First-principles data

MS2 gives Ga3Al2P4As (Cm) a calculated widest gap near the Fermi level of 1.748 eV and a calculated gap between filled and empty levels of 1.748 eV.
SevenNet-0+D3(BJ) (machine-learned potential) gives Sr₂SnTiO₆ (Fm3̄m, #225) a formation energy of -2.82 eV/atom.